At the r2SCAN+rVV10, averaged at 300 K level, α-sodium antimony disulfide shows an average effective mass of holes of 0.35 m0.
According to r2SCAN+rVV10, Ge3Se2S (P-3m1, trigonal) has a formation energy per atom of -0.2 eV per atom.
According to r2SCAN+rVV10, the (021) surface of InSb-IV (Cmcm) has an E_surf of 0.5 J/m2.
According to HSE06, TiHfZn2N4 (Pmn21, orthorhombic) has a total magnetic moment per atom of 0.0 μ_B/atom.